YZnGa (space group P63mc), at 12 GPa / PBEsol / lowest optical phonon at the zone centre (negative if imaginary) 135.5 cm⁻¹